Calculated properties

a-InGaZnO (In:Ga:Zn = 1:3:2), Zn atom (bonded to 4 O; 2.45 Å from the defect) at interstitial H (charge +1; as a hydroxyl; nearest metals Zn at 2.4 Å, Zn at 2.5 Å, In at 2.6 Å, Ga at 2.6 Å and In at 2.7 Å) by DFT (r2SCAN) (remark: not checked against measurements; a learned potential made the glass; without the cell's charged background, about 0.2 eV higher per unit of positive charge; with the core hole its sign may differ) => Zn 1s BE shift (initial state only) vs. mean Zn BE of the defect-free film -0.39 eV, Zn 1s binding energy shift in the initial-state approximation, relative to the same atom without the defect 0.07 eV
splitting of chemisorbed NH3 into adsorbed NH2 and a hydrogen adatom on Si-terminated TaSi2(10-12) by r2SCAN+rVV10//rev-vdW-DF2 (remark: not checked against measurements) => reaction energy with each species adsorbed separately -0.84 eV
clean Ru(0001) surface, reaction Ru(EtCp)2 → C14H17Ru* + H* (by C-H scission; Ru(EtCp)2 = bis(ethylcyclopentadienyl)ruthenium) at a full inhibitor layer of (dimethylamino)trimethylsilane (bound by SiMe3(NMe2) → SiC5H14N* + ½ H2; 1.9 per nm²), less one molecule per cell,, 1.57 nm² supercell by r2SCAN+rVV10 (remark: an unconfirmed saddle) => reacting C-H distance at the transition state 1.40 angstrom, reacting H-Ru distance at the transition state 1.73 angstrom, reacting C-Ru distance at the transition state 2.20 angstrom
CH2CHCH(CH2)O* + O* -> CH2CH(O)CHCH* + OH* on Ir (111) by r2SCAN+rVV10//rev-vdW-DF2 (remark: not checked against measurements) => reaction energy with each species adsorbed separately 0.23 eV